cubic SiTc$_{2}$Ti (Fm$\bar{3}$m); anisotropic Eliashberg theory in r2SCAN; superconducting temperature by anisotropic Eliashberg theory in r2SCAN: 5.6 K
tetragonal Au$_{2}$Lu (I4/mmm); anisotropic Eliashberg theory in r2SCAN; superconducting temperature by anisotropic Eliashberg theory in r2SCAN: 0.0 K
tetragonal Al$_{2}$ScZn (P4/mmm); anisotropic Eliashberg theory in r2SCAN; superconducting temperature by anisotropic Eliashberg theory in r2SCAN: 0.0 K
cubic CaH$_{6}$MgRh (F$\bar{4}$3m); anisotropic Eliashberg theory in r2SCAN; superconducting temperature by anisotropic Eliashberg theory in r2SCAN: 40.5 K
D023 titanium trialuminide; anisotropic Eliashberg theory in r2SCAN; superconducting temperature by anisotropic Eliashberg theory in r2SCAN: 0.0 K
tetragonal CuH$_{2}$Pd$_{2}$ (I4/mmm); anisotropic Eliashberg theory in r2SCAN; superconducting temperature by anisotropic Eliashberg theory in r2SCAN: 6.6 K
hexagonal B$_{10}$Mg$_{3}$Ti$_{2}$ (P6/mmm); anisotropic Eliashberg theory in r2SCAN; superconducting temperature by anisotropic Eliashberg theory in r2SCAN: 41.8 K
tetragonal LiTl$_{2}$ (I4/mmm); anisotropic Eliashberg theory in r2SCAN; superconducting temperature by anisotropic Eliashberg theory in r2SCAN: 3.2 K
rhombohedral CaN$_{4}$Ti$_{3}$ (R$\bar{3}$m); anisotropic Eliashberg theory in r2SCAN; superconducting temperature by anisotropic Eliashberg theory in r2SCAN: 6.1 K
C$_{2}$GeTi$_{3}$ MAX phase; anisotropic Eliashberg theory in r2SCAN; superconducting temperature by anisotropic Eliashberg theory in r2SCAN: 0.0 K
tetragonal CaH (calcium monohydride) (P4/nmm); anisotropic Eliashberg theory in r2SCAN; superconducting temperature by anisotropic Eliashberg theory in r2SCAN: 0.0 K
cubic CdCu$_{2}$Zr (Fm$\bar{3}$m); anisotropic Eliashberg theory in r2SCAN; superconducting temperature by anisotropic Eliashberg theory in r2SCAN: 0.0 K
tetragonal CuZr$_{2}$ (I4/mcm); anisotropic Eliashberg theory in r2SCAN; superconducting temperature by anisotropic Eliashberg theory in r2SCAN: 13.3 K [measured: CuZr2 (I4/mmm): superconducting temperature 1 K]
tetragonal CoGeNb$_{4}$ (P4/mcc); anisotropic Eliashberg theory in r2SCAN; superconducting temperature by anisotropic Eliashberg theory in r2SCAN: 4.0 K
tetragonal Ba$_{2}$Cd (I4/mmm); anisotropic Eliashberg theory in r2SCAN; superconducting temperature by anisotropic Eliashberg theory in r2SCAN: 0.2 K
hexagonal B$_{8}$In$_{3}$Mg$_{6}$Sc (P$\bar{6}$m2); anisotropic Eliashberg theory in r2SCAN; superconducting temperature by anisotropic Eliashberg theory in r2SCAN: 29.1 K